Computed values

Formula & Space group & Functional & Result \\
\hline
monoclinic ZrMo5N6 & #12 & PET-OMAD-S (machine-learned potential) & GH 185.5 GPa; VRH Young's modulus 466.8 GPa; Poisson's ratio (Voigt–Reuss–Hill average) 0.258; longitudinal sound speed in the polycrystalline material 7.980 km s⁻¹; aggregate shear-wave velocity VS 4.555 km s⁻¹; Debye temperature from elastic constants 696.3 K \\
L12 ScPt3 & Pm-3m & PET-OMat-S (machine-learned potential) & GH 82.05 GPa; VRH Young's modulus 215.9 GPa; elastic stiffness constant C11 268.9 GPa; elastic stiffness constant C12 158.6 GPa; elastic stiffness constant C44 107.1 GPa; Poisson's ratio (Voigt–Reuss–Hill average) 0.316 \\